Simulation summary

C10H14Cu2N4O8 (P-1) was studied in r2SCAN+rVV10, where its formation energy equals -0.47 eV per atom.
Na2Li2PaS4 (C2/m) was studied in r2SCAN shifted to the HSE06 gap, where its refractive index at long wavelengths equals 2.05, its electronic permittivity equals 4.19, its refractive index at 589 nm equals 2.13, its birefringence at long wavelengths equals 0.105, its birefringence at 589 nm equals 0.125 and its onset of direct absorption at 1 per μm equals 2.56 eV.
Li2BaPa2O7 (I4/mmm) was studied in r2SCAN shifted to the HSE06 gap+SOC, where its refractive index at long wavelengths equals 1.92, its electronic permittivity equals 3.69, its refractive index at 589 nm equals 1.96, its birefringence at long wavelengths equals 0.046, its birefringence at 589 nm equals 0.048 and its Abbe number equals 38.
Within r2SCAN, CsZn4P3 (P4/mmm) is found to have a shear modulus of 28.1 GPa, a Young's modulus of 69.5 GPa, a Poisson ratio of 0.23, a density of 4.72 g/cm³, a hydrostatic bulk modulus of 42.2 GPa and a universal anisotropy index of 0.54.
Within r2SCAN+rVV10 shifted to the HSE06 gap, B2O3 (C2/m) is found to have a refractive index at 589 nm (at 30° from c) of 1.53, a refractive index at 589 nm (at 25° from a) of 1.63 and a refractive index at 589 nm (along b) of 1.68. In experiments on B2O3 (phase not stated), the refractive index is 1.648 (at 589 nm, in the basal plane).
Ba6Bi2SbN (P21/c) was studied in r2SCAN+rVV10, where its formation energy equals -1.04 eV per atom.
Sr2MgPd4Ga3 (P-4m2) was studied in r2SCAN, where its interband ε2 (3 eV) equals 5.7 and its interband ε2 (5 eV) equals 4.7.
Within r2SCAN, Ba3YRh2O9 (P-3m1) is found to have a states at the Fermi level per eV per atom of its element (Ba 5d) of 0.070, a states at the Fermi level per eV per atom of its element (Y 4d) of 0.029, a states at the Fermi level per eV per atom of its element (Rh 4d) of 1.23 and a states at the Fermi level per eV per atom of its element (O 2p) of 0.23.